First-principles data

rev-vdW-DF2 run on cyclo-CCH(O)CH₂CH₂CCHCH₂CH₂_ads at the Rh(211) surface finished: minimum bond length from adsorbed-species oxygen to surface rhodium = 2.04 angstrom, minimum bond length from adsorbed-species carbon to surface rhodium = 2.06 angstrom, minimum bond length from adsorbed-species hydrogen to surface rhodium = 1.83 angstrom, d(O–C) in the adsorbate = 1.44 angstrom, longest carbon-carbon bond length in the adsorbate = 1.55 angstrom, d(C–H) in the adsorbate = 1.15 angstrom